HfNi2Sb (P6_3/mmc, No. 194)
functional: a learned potential, quasi-harmonic to first order, on a structure that the potential relaxed and DFT didn't
αc (300 K, MLIP): 14.3 10⁻⁶/K